Task: estimate the DFT-HSE06 result for Pt_Al in aluminum nitride (AlN) (charge state +2, total spin 1/2, point group approx. Cs).
Answer: spin population summed over all Al atoms 0.04 electrons, spin population summed over all N atoms 0.55 electrons and spin population summed over all Pt atoms 0.41 electrons